| Crystal | Space group | System | Theory | Result |
|---|---|---|---|---|
| V₆Na₃N₁₁ | P4bm | - | PBEsol | cell parameter a 10.44 Å; c 5.064 Å; volumetric mass density 3.180 g cm⁻³; avg. NN distance rNN 1.907 Å; min. Na–1NN distance 2.619 Å; d_max from Na to its first coordination shell 3.160 Å |
| Al5P4As | I-4 | -2.4% uniaxial strain along [001] | r²SCAN | cell parameter a 8.787 Å; c 5.376 Å; volumetric mass density 2.670 g cm⁻³; avg. NN distance rNN 2.372 Å; min. Al–1NN distance 2.364 Å; d_max from Al to its first coordination shell 2.437 Å |